- CoCp2 adsorbed on bare monoclinic HfO2(001), adsorbed without dissociation, 0.95/nm²: r²SCAN+rVV10 (remark: not checked against measurements; partly dissociated, with a bond stretched by over 18%; the surface is metastable, as it has a lower form; a bond of the surface opens) adsorption energy E_ads (negative = exothermic) -1.18 eV
- WF6 + bare WC(0001) (W-terminated) system, adsorbed without dissociation, 1.14/nm²: rev-vdW-DF2 (remark: the same calculation in r2SCAN+rVV10 missed its lab check; at best metastable, as a reacted form is lower in r2SCAN+rVV10) adsorption energy E_ads (negative = exothermic) -1.56 eV